Simulation summary

Calculations on gaseous CrO2(NEtMe)2 (name: bis(ethylmethylamido)dioxochromium) with ωB97M-V//ωB97X-D3(BJ) (remark: not checked against measurements; the double hybrid and the other functionals disagree) yield an electron affinity at the fixed neutral geometry of 1.36 eV, an adiabatic electron affinity of 2.25 eV and a vertical detachment energy (VDE) of the anion of 2.81 eV.
Calculations on gaseous NbF5(NHMe2) (name: (dimethylamine)pentafluoroniobium) with PBE0-D3(BJ)//ωB97X-D3(BJ) (remark: not checked against measurements; an electronic state is unsure) yield an electron affinity at the fixed neutral geometry of 0.60 eV.